DFT results

Compound  Space group  Theory  Result
SrNdScGeO₆ (012)  Pc  DFT-r2SCAN  surface energy 1.44 J/m²
ZnIn₂TiO₆  R3  r²SCAN+rVV10  shear modulus 71 GPa; Young's modulus 190 GPa
CaYCoRuSi₂  P-4m2  DFT-r2SCAN  magnetic moment 0.07 μB per atom
SnNF  P-3m1  vdW-DF-cx  magnetic moment 0.00 μB per atom